Simulation summary

crystal  symmetry  theory  result  measured
CaCo2O4  I41/a  HSE06, on the structure from r²SCAN+U  ε∞ 5.56  -
CoMn2O4  I41/amd  HSE06, on the structure from r²SCAN+U  ε∞ 4.88  -
CaAl2O4  P21/m  r2SCAN meta-GGA  ε∞ 3.08; frequency of the softest optical mode at the Brillouin-zone center 158 cm⁻¹; ω_max(Γ) with LO–TO splitting 845 cm⁻¹  -
α-quartz SiO2  -  r2SCAN meta-GGA  ε∞ 2.42  electronic permittivity 2.4 (α-quartz)